r2SCAN predicts that the (001) surface of Ba2IrO4 [I4/mmm] (13.1 Å film) has an electron work function of 2.05 eV.
rVV10 gives a sheet of 3R-NbS2 [R3m] (1 layer) an energy of cleavage of 0.46 J m-2.